Computed values

According to DFT (PBEsol), a (100)-oriented surface of CaRh2Ge2 [I4/mmm, #139] (4.1 Å thick) has a vacuum work function of 4.31 eV.
At the SG4 level, a (100)-oriented surface of Hf2Te3 [P21/m, #11] (13.9 Å thick) shows a vacuum work function of 4.16 eV.
According to HSE06 hybrid DFT, the (10-10) surface of CePtIn [P-62m] (19.5 Å film) has a vacuum work function of 3.02 eV.
At the HISS level, a (10-10)-oriented surface of Mg3La3Au2In [P-62m, #189] (19.6 Å thick) shows a vacuum work function of 2.86 eV.
According to HSE06 hybrid DFT, the (110) surface of Ti2NbRu3 [P4/mmm] (8.7 Å film) has a vacuum work function of 4.61 eV.
At the HSE06 hybrid DFT level, a (100)-oriented surface of Hf3In4 [P4/mbm, #127] (15.2 Å thick) shows a vacuum work function of 3.76 eV.
According to r2SCAN meta-GGA, a slab cut parallel to the (001) plane of ScTiIr (thickness: approx. 8 Å, indexing: ordered cell) has a vacuum work function of 3.24 eV.
At the DFT (PBEsol) level, the (010) surface of V5MnRu6 [Cmmm] (6.3 Å film) (remark: not the ground state) shows a vacuum work function of 4.93 eV.
According to DFT-LDA, the (001) surface of AgAsS [Pnma] (14.8 Å film) has a vacuum work function of 4.96 eV.
According to HSE06+D3(BJ), a freestanding sheet of VTe4 [P4/nbm, #125] (thickness of 2 layers) has a vacuum work function of 5.16 eV.
At the DFT (PBEsol) level, a (001)-oriented surface of Mg5Au6Ga [Immm, #71] (13.9 Å thick) shows a vacuum work function of 4.09 eV.
At the HSE12+SOC level, a (001) film of Y5Ir2 (about 7 Å thick, with Co for the outermost Ir) shows a vacuum work function of 2.98 eV.